Calculated properties

When AsSeI in P21/c (T = 300 K) is calculated with r2SCAN+rVV10, the median speed (heat carriers along the worst direction) is 0.81 km/s and the median lifetime (heat carriers along the worst direction) is 16 ps.